With HSE06@PBE, we obtain for a two-dimensional (2D) nanosheet of Ga6 S3 Se1 Te2 a computed band gap E$_g$ of 2.18 eV.